{"formula": "IrFeHf2", "sg": "No. 123", "case": "neutral Va_Fe, 32 atoms/cell", "xc": "r2SCAN", "average displacement of first-nearest-neighbor atoms away from the defect site [Å]": -0.023, "maximum change in position of a host atom [Å]": 0.023}
{"formula": "SnIn2Ti5", "sg": "No. 139", "case": "neutral Va_Sn, 40 atoms/cell", "xc": "r2SCAN+rVV10", "electronic density of states near the Fermi level (within about 0.4 eV) [states/eV per atom]": 1.026}